Task: estimate the BLYP result for a neutral Sr monovacancy (VSr) (9-fold site) in Sr2LaCoMnO7 (space group #107) (supercell size: 48 atoms).
Answer: density of states within about 0.4 eV of the Fermi level 0.392 states/eV per atom and largest spin moment on one atom 2.544 μB